ordered MgS0.5Se0.5 (space group P6_3mc); DFT (PBEsol); minimum optical phonon frequency ω_min at the Γ point (imaginary modes negative): 42.05 cm⁻¹
Au2CuClBr2 (space group P3m1); DFT (LDA); minimum optical phonon frequency ω_min at the Γ point (imaginary modes negative): -61.40 cm⁻¹
YIn2AlN4 (space group P2/m); DFT (LDA); minimum optical phonon frequency ω_min at the Γ point (imaginary modes negative): -98.06 cm⁻¹
Au3Cd (space group Pm-3m); SCAN; minimum optical phonon frequency ω_min at the Γ point (imaginary modes negative): 63.00 cm⁻¹